We ran PBE on Sn2MgIn (Fm-3m) (remark: without LO-TO splitting) and found that its highest Γ-point phonon frequency is 135 1/cm.
We ran PET-OMat-S (machine-learned potential) on HfTa3CN3 (Amm2) (remark: without LO-TO splitting) and found that its highest Γ-point phonon frequency is 710 1/cm.
We ran AM05 on Al2NP (P3m1) (biaxially strained by -2% in the (0001) plane) (remark: without LO-TO splitting) and found that its highest Γ-point phonon frequency is 644 1/cm.
When Ca2TiNbO6 (P4/mmm) is calculated with SevenNet-0 (machine-learned potential) (remark: without LO-TO splitting), the highest Γ-point phonon frequency is 632 1/cm.
We ran MACE-MPA-0 (machine-learned potential) on CoAlCu2 (P4mm) (remark: without LO-TO splitting) and found that its highest Γ-point phonon frequency is 290 1/cm.
When KMgYN2 (P-4m2) is calculated with TPSS (remark: without LO-TO splitting), the highest Γ-point phonon frequency is 507 1/cm.
When ZrPd3Si2Ge2 (Pm) is calculated with MACE-MPA-0 (machine-learned potential) (remark: without LO-TO splitting), the highest Γ-point phonon frequency is 276 1/cm.
We ran PET-MAD-S 1.6 (machine-learned potential) on KNaI2 (R-3m) (-3% biaxial strain in the (0001) plane) (remark: without LO-TO splitting) and found that its highest Γ-point phonon frequency is 161 1/cm.